hydroxylated α-Al2O3(0001), with 15.3 bridging OH per nm², Cl atom (in Cl5Si2; bonded to Si; accepting an H bond from O; Cl-Si 2.10 Å; one of 2 alike) of the adsorbed product of the step O-H* + Si2Cl6 → O-Si(SiCl3)Cl2* + HCl (SiCl3 = trichlorosilyl), coverage 0.73 per nm²
functional: r2SCAN+rVV10
remark: the product may have lower forms
hydrogen-bond distance to the H of the donor O–H group: 2.32 Å
height z (z = 0 at the top heavy atom of the adsorbate-free surface): 2.9 Å